DFT results

Formula, Case, Method, Remark, Result
β-Si3N4(0001) with 6.0 F per nm² and 6.0 NH per nm², "one impact of a neutral 50 eV Ar atom, 0° off-normal, 0 K slab, initial line of flight 0.15 Å from H (0.7 Å above z = 0) and 0.52 Å from N (0.2 Å below), depth z positive into the slab from the outermost host atom", r²SCAN molecular dynamics, "one trajectory, not a mean", kinetic energy of the projectile (at 0.8 fs) 50.03 eV; kinetic energy of the projectile (at 5 fs) 49.96 eV; kinetic energy of the projectile (at 9.2 fs) 48.97 eV; kinetic energy of the projectile (at 13.5 fs) 42.34 eV; kinetic energy of the projectile (at 16.7 fs) 32.12 eV; kinetic energy of the projectile (at 18.3 fs) 27.93 eV
"HfO2(-111) (monoclinic, fluorinated, 18.3 F/nm²)", "one impact of a neutral 50 eV Ne atom, 0° off-normal, 0 K slab, initial line of flight 1.14 Å from F (1.0 Å above z = 0) and 1.30 Å from Hf (0.5 Å below), depth z positive into the slab from the outermost host atom", r²SCAN molecular dynamics, "one trajectory, not a mean", kinetic energy of the projectile (at 435 fs) 0.49 eV
"F-bearing amorphous SiO2, rearranged", "one impact of a neutral 5 eV Cl atom, normal incidence, impact line 0.56 Å from a F atom 1.4 Å below the top and 0.92 Å from a Si atom 2.3 Å below the top, slab at 0 K, at peak force on the projectile", r²SCAN molecular dynamics, "the total energy wasn't well conserved; one trajectory, not a mean; a learned potential made the glass", kinetic energy of the projectile 1.76 eV
pristine tungsten (100) surface, "one impact of a neutral 25 eV He atom, at normal incidence, lateral offsets 1.45 Å from W at the top and 1.35 Å from W 1.5 Å down from the top, surface at 0 K, at F_max on the projectile", r²SCAN molecular dynamics, "the total energy wasn't well conserved; one trajectory, not a mean", kinetic energy of the projectile 4.95 eV